r2SCAN+rVV10 run on Ag₂S (silver(I) sulfide) in Cmcm, #63 finished: lowest optical vibration at Γ = 33 cm⁻¹, highest vibration at Γ, with the longitudinal shift = 299 cm⁻¹, polar coupling factor 1/ε∞ − 1/ε0 = 0.0529
r2SCAN+U run on Gd₂Mo₂O₇ in I4₁/a, #88 finished: lowest optical vibration at Γ = 49 cm⁻¹
r2SCAN+rVV10 run on ordered Mg₀.₅Cd₀.₅Se in P4̄m2, #115 finished: lowest optical vibration at Γ = 59 cm⁻¹, highest vibration at Γ, with the longitudinal shift = 322 cm⁻¹
DFT-r2SCAN run on SrFeSbO5 in Pbam finished: lowest optical vibration at Γ = 87 cm⁻¹
r2SCAN+rVV10 run on ordered In₀.₅Al₀.₅Sb in P4̄m2, #115 finished: lowest optical vibration at Γ = 52 cm⁻¹, highest vibration at Γ, with the longitudinal shift = 322 cm⁻¹, largest principal static permittivity = 13.8
r2SCAN+U run on La₃SmCr₄O₁₂ in Pm, #6 finished: lowest optical vibration at Γ = 88 cm⁻¹
r2SCAN+U run on Zn₂MnTa₂O₈ in C2/c, #15 finished: lowest optical vibration at Γ = 62 cm⁻¹
r2SCAN+U run on Mn2Te3O8 in C2/c finished: lowest optical vibration at Γ = 51 cm⁻¹
DFT-r2SCAN run on Ba₄Sn₂Bi₅ in P2/m, #10 finished: lowest optical vibration at Γ = 25 cm⁻¹, highest vibration at Γ, without the longitudinal shift = 156 cm⁻¹
r2SCAN+U run on Y₂MnFeO₆ in P2₁/c, #14 finished: lowest optical vibration at Γ = 104 cm⁻¹
r2SCAN+U run on ZnCo₃Fe₈O₁₆ in P4̄m2, #115 finished: lowest optical vibration at Γ = 119 cm⁻¹
DFT-r2SCAN run on La₃FeO₆ in Cmc2₁, #36 finished: lowest optical vibration at Γ = 67 cm⁻¹